Calculated properties

According to r²SCAN, trigonal Rb₃KBa₄Ti₄Nb₄O₂₄ in P3m1, #156 has a net magnetic moment μ of 0.00 μB/atom.
At the r²SCAN level, cubic In₂O in Pa3̄, #205 shows a net magnetic moment μ of 0.00 μB/atom.
At the HSE06 level, tetragonal MgWC₂ in I4̄2d, #122 shows a net magnetic moment μ of 0.00 μB/atom.
According to r²SCAN, tetragonal ScHf₄C₅ in I4/m, #87 has a net magnetic moment μ of 0.00 μB/atom.
According to HSE06, tetragonal Ba₅Nb₂O₉ in I4/mmm, #139 has a net magnetic moment μ of 0.00 μB/atom.
According to r²SCANh, monoclinic Ga₄GeTe₂Se₂ in C2, #5 has a net magnetic moment μ of 0.00 μB/atom.
According to r²SCAN+rVV10, LiHf4S7 in R3m has a net magnetic moment μ of 0.00 μB/atom.
According to r²SCAN+D4, monoclinic Hg₃O₂ in Cc, #9 has a net magnetic moment μ of 0.00 μB/atom.